Calculated properties

[SevenNet-l3i5 (machine-learned potential)] orthorhombic HfTa2Ge6 [C222, orthorhombic], (001)-oriented surface, film thickness 20.5 Å: surface energy per unit area = 1.46 J/m2
[CHGNet 0.3.0 (machine-learned potential)] orthorhombic Na2MnCl4 [Pbam, orthorhombic], (010)-oriented surface, film thickness 5.9 Å: surface energy per unit area = 0.18 J/m2
[GGA-PBE] rhombohedral CuCrS2 [R3m, rhombohedral], (11-20)-oriented surface, film thickness 6.9 Å (remark: doubtful: it includes the strain energy of another functional's geometry): surface energy per unit area = 0.65 J/m2
[PET-OMAD-S (machine-learned potential)] rhombohedral CsLuS2 [R-3m, rhombohedral], (11-20)-oriented surface, film thickness 7.9 Å: surface energy per unit area = 0.42 J/m2
[MACE-MPA-0 (machine-learned potential)] monoclinic InGaAl2P4 [Cm, monoclinic], (010)-oriented surface, film thickness 3.9 Å: surface energy per unit area = 0.63 J/m2
[SCAN] rock-salt RbBr [Fm-3m, cubic], (001)-oriented surface, film thickness 17.0 Å (remark: doubtful: it includes the strain energy of another functional's geometry): surface energy per unit area = 0.12 J/m2
[GGA-PBE] orthorhombic PtNiGeSi [Pmn2_1, orthorhombic], (100)-oriented surface, film thickness 3.5 Å (remark: doubtful: it includes the strain energy of another functional's geometry): surface energy per unit area = 1.07 J/m2
[PBE+D3(BJ)] ZB GaAs, (110)-oriented surface, film thickness 18.3 Å (remark: doubtful: it includes the strain energy of another functional's geometry): surface energy per unit area = 0.81 J/m2; vs lab value: surface energy 0.73 J/m² (single crystal, (110) face, indentation bend fracture)
[GGA-PBEsol] BiF3 [Pnma], (010) surface, 7.2 Å film: surface energy per unit area = 0.34 J/m2
[rigid-ion Morse (force field)] h-MgO, (10-10)-oriented surface, film thickness 9.1 Å: surface energy per unit area = 1.08 J/m2; vs lab value: MgO (Fm-3m): mean surface energy 1 J/m² (298 K, in vacuum)
[PET-MAD-S 1.6 (machine-learned potential)] cubic Li2PtGa [F-43m, cubic], (110)-oriented surface, film thickness 6.3 Å: surface energy per unit area = 1.00 J/m2
[PBE+D3(BJ)] rhombohedral InGaSbAs [R3m, rhombohedral], (11-20)-oriented surface, film thickness 8.8 Å (remark: doubtful: it includes the strain energy of another functional's geometry): surface energy per unit area = 0.48 J/m2
[GGA-PBEsol] cubic Li3Ag [Fm-3m, cubic], (110)-oriented surface, film thickness 6.8 Å: surface energy per unit area = 0.68 J/m2
[r2SCAN meta-GGA] Te-I, (0001)-oriented surface, film thickness 6.0 Å (remark: doubtful: it includes the strain energy of another functional's geometry): surface energy per unit area = 0.25 J/m2
[PET-OMAD-S (machine-learned potential)] trigonal AgNiSn2 [P-3m1, trigonal], (10-10)-oriented surface, film thickness 3.6 Å: surface energy per unit area = 0.90 J/m2
[GGA-PBE] InGaN2 [Pmn21], (100) surface, 10.2 Å film: surface energy per unit area = 1.21 J/m2
[GGA-PBEsol] rhombohedral CuYOS [R3m, rhombohedral], (11-20)-oriented surface, film thickness 9.5 Å: surface energy per unit area = 0.99 J/m2
[PET-OMat-S (machine-learned potential)] tetragonal Y2ScInN4 [I4/mmm, tetragonal], (100)-oriented surface, film thickness 9.5 Å: surface energy per unit area = 0.84 J/m2
[rVV10] face-centered cubic Pd, (001)-oriented surface, film thickness 3.9 Å (remark: doubtful: it includes the strain energy of another functional's geometry): surface energy per unit area = 1.70 J/m2; vs lab value: Pd (fcc, Fm-3m): mean surface energy 2.1 J/m²
[PET-OMat-S (machine-learned potential)] orthorhombic ordered Ta0.6Nb0.4C [Immm, orthorhombic], (010)-oriented surface, film thickness 6.7 Å: surface energy per unit area = 1.20 J/m2
[PET-OMAD-S (machine-learned potential)] half-Heusler TiPtGe [F-43m, cubic], (110)-oriented surface, film thickness 10.4 Å: surface energy per unit area = 2.01 J/m2
[DFT-LDA] MgZn2-type HfAl2, (10-10)-oriented surface, film thickness 13.5 Å (remark: doubtful: it includes the strain energy of another functional's geometry): surface energy per unit area = 1.93 J/m2
[PET-MAD-S 1.6+D3(BJ) (machine-learned potential)] orthorhombic Cd2HgSeTe2 [Imm2, orthorhombic], (010)-oriented surface, film thickness 4.6 Å: surface energy per unit area = 0.32 J/m2
[SevenNet-l3i5 (machine-learned potential)] anti-CdI2-type Ti2O, (11-20)-oriented surface, film thickness 6.0 Å: surface energy per unit area = 1.33 J/m2